Computed values

r2SCAN predicts that Co3Ir (P2/c) has a mean atomic volume of 12 Å^3/atom.

HSE06 with spin-orbit coupling gives Ca2AuBi (P21/m) a calculated E_gap of 0.5 eV.

r2SCAN+rVV10 predicts that Cs8Rb2AgCu4Nb4AsTe20 (C2) has a total magnetic moment per atom of 0.0 μB per atom.

r2SCAN predicts that Pb19Ti6RuO14I36 (P3) has an E_form of -1.3 eV per atom.

RPBE gives a (001)-oriented RuIrSb2Te2 surface (P21) (slab: large) a RPBE-calculated adsorption energy E_ads for OH of 0.55 eV, a RPBE-calculated adsorption energy E_ads for OOH of 3.54 eV and a RPBE adsorption energy difference (OH minus OOH) of -2.99 eV.

r2SCAN+rVV10 predicts that BiSnNb2S4 (P-3m1) has a calculated E_gap of 0.0 eV.

RPBE predicts that a (001)-oriented Nb18O19 surface (P4/mmm) has a ΔE_N (RPBE) of -1.96 eV.

r2SCAN gives the (001) surface of SnIrCl5 (P21) an E_surf of 0.0 J m-2.

r2SCAN predicts that neutral V(N) in MgAl2SiN4 (Pmn21) has a vacancy-induced change in total magnetic moment of 1 μ_B.

RPBE gives a (111)-oriented NaB6 surface (Pm-3m) (slab: large) a ΔE_N (RPBE) of -1.04 eV.

r2SCAN+rVV10 gives NaDyO2 (R-3m) (remark: 4f moments left out) a total magnetic moment per atom of 0.0 μB per atom.

r2SCAN predicts that Ni6Cd2TlSn2 (R-3m) has a modulus of rigidity of 33 GPa and a Young's modulus of elasticity of 87 GPa.

r2SCAN gives RhSiP (Pmn21) a bulk elastic modulus of 176 GPa.

HSE06+D3 gives WBSeS2 (R3m) an E_form of -0.6 eV per atom.

BEEF-vdW, on RPBE's structures gives a (011)-oriented orthorhombic NiGe surface (slab: large) a ΔE_ads of C* (DFT, BEEF-vdW) of 3.02 eV, an E_ads of CH3 (BEEF-vdW) of 0.30 eV and a difference in adsorption energies (C minus CH3) at the BEEF-vdW level of 2.72 eV.

learned potential, on a structure that it relaxed and DFT didn't gives a (0001)-oriented Ir2SnSb2 surface (P63/mmc) an E_ads of CO (MLIP energy and geometry, no DFT relaxation) of -0.83 eV.

r2SCAN predicts that SiTeO4 (P21/m) has a modulus of rigidity of 29 GPa and a Young's modulus of elasticity of 70 GPa.

r2SCAN gives MgRu8Ga23 (C2/m) an E_form of -0.4 eV per atom.

r2SCAN predicts that LaAlBr6 (P4122) has a mean atomic volume of 49 Å^3/atom.

HSE06 predicts that gamma-Ca2SiO4 (Pnma) has a calculated E_gap of 6.0 eV.

r2SCAN gives Co6Sn2N (Fm-3m) a modulus of rigidity of 86 GPa and a Young's modulus of elasticity of 223 GPa.

r2SCAN+U predicts that brownmillerite Ba2In2O5 has a total magnetic moment per atom of 0.0 μB per atom.

r2SCAN gives a neutral Na vacancy in NaZr8TaC8Sb2 (P3m1) a vacancy-induced change in total magnetic moment of 0.00 μ_B.

r2SCAN gives oxygen dissolved at low concentration in Ti2Mo3N6 (P63/mcm) an enthalpy of solution of O substituting for N of -2.17 eV, a ΔH_sol(O on N site) at saturation of 1.33 eV and a misfit volume of substitutional oxygen on the nitrogen sublattice of 1.2 Å3.

r2SCAN+rVV10 gives a (100)-oriented Sn2SiSe4 surface (P212121) an E_surf of 0.2 J m-2.

r2SCAN+U gives LiMg7AlV6O15 (P1) a bulk elastic modulus of 170 GPa.

r2SCAN+rVV10 gives CsRbNi9In11 (R3m) a mean specific surface energy of the Wulff polyhedron of 0.30 J m-2, a percentage of total facet area from the dominant form in the equilibrium morphology of 82 %, a flatness of the Wulff construction of 8.41, an elongation ratio of the Wulff shape of 1 and a Wulff shape sphericity Ψ of 0.48.

When GaN (P63mc) is measured, the band gap is 3.36 eV (300 K, direct). HSE06 gives GaN (P4/nmm) a calculated direct gap Eg^dir of 2.35 eV.

r2SCAN gives Sr4Ag7Se8 (P3m1) a mean atomic volume of 26 Å^3/atom.

r2SCAN+U gives TaMoO5 (C2/c) an E_form of -2.5 eV per atom.

r2SCAN predicts that a (110)-oriented TiSb2 surface (I4/mcm) has an E_surf of 1.0 J m-2.

r2SCAN gives a (001)-oriented TaSiAs surface (P4/nmm) (remark: on (001), next to As and Ta) a r²SCAN barrier height Eb for dissociative chemisorption of gaseous H2 of 1.02 eV, an ETS for H2 dissociation in r2SCAN of 1.02 eV and a r2SCAN dissociative adsorption energy of H2 (adjacent fragments) of 0.30 eV.